Calculations on a sheet of Li2UBr6 in P-31c (1 layer) with rVV10 (remark: not the ground state) yield a hole eff. mass (directional harmonic avg.) of 5.550 m₀ and a maximum spin magnetic moment on a single atom of 1.940 Bohr magnetons.
Calculations on ScZr4In (010) in Cmmm (film thickness 14.1 Å) with HISS (remark: doubtful: it includes the strain energy of another functional's geometry) yield a surface formation energy of 2.3 J/m2.
Calculations on Ti2CrMnO8 in Cm with r2SCAN yield a net spin moment of 0.4 μ_B/atom.
With PBEsol, we obtain for As at the S position in Ti4C2SSe in P-6m2 (1 in every 4 substituted) a mean density of states in a window of roughly ±0.4 eV centred on E_F of 0.296 states/eV per atom.
Calculations on Sc4SiTe3 in I4/mmm with HSE06 yield a mean density of states in a window of roughly ±0.4 eV centred on E_F of 0.367 states/eV per atom.
With PBEsol, we obtain for Ta5W (110) in P4/mmm (film thickness 6.9 Å) a surface formation energy of 2.8 J/m2.
Calculations on RbKBi2O4 in C2 with HSE06 yield a V/N of 21 Å3/atom.
With r2SCAN, we obtain for In3Se2S2 in Imma (remark: doubtful: the cell and its end members may not have kept one structure) an excess enthalpy over a mechanical mixture of Fd-3m In3S4 and Fd-3m In3Se4 of 5.418 meV/atom.
Calculations on Fe at the Mn position in YMn2Si2 in I4/mmm (1 in every 10 substituted) with PBEsol yield a lattice constant a of 3.837 Å, a lattice constant c of 10.23 Å, an average nearest-neighbor distance at the 4-coordinate dopant site of 2.321 Å and a ΔV_atom/V_atom of -0.356 %.
With optB88-vdW, we obtain for Sr2As in I4/mmm (remark: doubtful: it includes the strain energy of another functional's geometry) a formation energy per atom of -1.0 eV/atom.
Calculations on Ga2Al6As6BiSb in Cm with OFR2 (remark: doubtful: it includes the strain energy of another functional's geometry) yield a formation energy per atom of -0.3 eV/atom.
With PBEsol, we obtain for a neutral O vacancy (next to 1 As and 2 Co) in CoAsO4 in Pnc2 (supercell size: 48 atoms, reference: pure elements) a defect formation energy of 3.1 eV.
With HSE06+BSE, we obtain for a two-dimensional (2D) nanosheet of RhGaSe3 in P21/m (1 layer thick) a lowest direct exciton binding energy of 0.443 eV and an energy of the first bright exciton of 1.224 eV.
Calculations on PdGeBi in C2/m with HISS yield a mean density of states in a window of roughly ±0.2 eV centred on E_F of 0.291 states/eV per atom.
With HSEsol, we obtain for Y2ScN3 (11-20) in P-3m1 (film thickness 6.7 Å) an E_vac − E_CBM of 1.5 eV.
Calculations on the (110) surface of CuGeP2 in I-42d (5.6 Å film) with r2SCAN yield a mean density of states in a window of roughly ±0.2 eV centred on E_F of 0.638 states/eV per atom.